Calculated properties

r2SCAN predicts that CaNi4In2 (I4/mcm) has a states at the Fermi level of 0.70 per eV per atom.

r2SCAN predicts that Fe2Co2Al7 (C2/m) has a states at the Fermi level of 0.20 per eV per atom.

r2SCAN predicts that Ca3CuZn (#12) has a states at the Fermi level of 0.73 per eV per atom.

r2SCAN predicts that TiNi12Zn3 (#123) has a states at the Fermi level of 0.64 per eV per atom.

r2SCAN predicts that SrPdPtGe2 (#129) has a states at the Fermi level of 0.44 per eV per atom.

r2SCAN gives Rh3B (Imm2) a states at the Fermi level of 1.08 per eV per atom.

r²SCAN+rVV10 gives Pt2Bi3 (#167) a states at the Fermi level of 0.42 per eV per atom.

r2SCAN gives Pd3GaBi2 (#36) a states at the Fermi level of 0.26 per eV per atom.

r2SCAN predicts that ψ-Au3In2 has a states at the Fermi level of 0.26 per eV per atom.

r2SCAN predicts that Sc2PdIn8 (#123) has a states at the Fermi level of 0.38 per eV per atom.

r2SCAN predicts that VRh4Zn2Ge (#123) has a states at the Fermi level of 0.28 per eV per atom.

r2SCAN predicts that Y6Ru5In (#65) has a states at the Fermi level of 0.38 per eV per atom.

r2SCAN predicts that Zr2TiPd4As4 (#6) has a states at the Fermi level of 0.12 per eV per atom.

r2SCAN gives Y6Pt2In (#71) a states at the Fermi level of 0.74 per eV per atom.

r2SCAN gives Co2NiRh3 (Cmmm) a states at the Fermi level of 0.94 per eV per atom.

r2SCAN gives YbGa6 (#125) a states at the Fermi level of 0.32 per eV per atom.